compound	symmetry	theory	calculated Eg [eV]
Ag2AlSn	P-6m2	DFT (PBE)	0.00